AuAgSb4 [P2/m] was studied in DFT-PBEsol, where its ΔE$_f$ equals 0.02 eV per atom.

CdZnBa$_2$ [Fm$\bar{3}$m, #225] was studied in PBEsol+SOC, where its ΔE$_f$ equals -0.21 eV per atom.

In experiments on unstrained GaSb (sphalerite, F-43m), the band gap is 0.72 eV (at Γ). GaSb [R$\bar{3}$m, #166] (+1% uniaxial strain along [0001]) was studied in r²SCAN+D3(BJ), where its calculated minimum direct band gap equals 0.207 eV.

Within DFT-r2SCAN, Fe$_2$Sr$_3$O$_5$ [Immm, #71] (at 4 GPa) is found to have a cell volume per atom of 13.8 Å3/atom.

Within LAK, Mn$_2$NiSr [R3m, #160] (remark: not the ground state) is found to have a net spin moment of 2.13 μ_B/atom.

Within HSE12s, WMo2VC4 [Pmm2] is found to have a calculated VBM–CBM gap of 0.00 eV.

NbTlNa$_2$O$_4$ [I$\bar{4}$2m, #121] was studied in DFT-r2SCAN, where its lattice parameter a equals 5.885 Å, its unit cell dimension c equals 7.626 Å, its density equals 5.122 g/cm3, its mean NN distance equals 2.094 Å, its smallest first-neighbour distance of sodium equals 2.314 Å and its maximum first-shell Na–neighbour separation r$_{max}$ equals 2.314 Å.

Within DFT-PBEsol, PbSbO$_2$I [P2$_1$/m, #11] is found to have an average high-frequency dielectric constant of 6.304 and a static refractive index n(0) averaged over directions of 2.511.

InCa$_3$O [Pm$\bar{3}$m, #221] (at 4 GPa) was studied in LAK, where its density of states within about 0.2 eV of the Fermi energy equals 0.617 states/eV per atom.

Within PET-OMat-S+D3(BJ) (machine-learned potential), Al$_3$In$_2$P$_4$As [Imm2, #44] is found to have an incompressibility of 75 GPa.

Within DFT-r2SCAN, 3R-InCuO$_2$ (+1.2% shear strain between [0001] and [1-100]) is found to have a calculated minimum direct band gap of 1.181 eV.

Experiment gives unstrained BP (cubic, F-43m) a static permittivity of 11 (298 K). Within DFT-r2SCAN, zinc-blende BP (+2% uniaxial strain along [110]) is found to have a static relative permittivity of 8.8.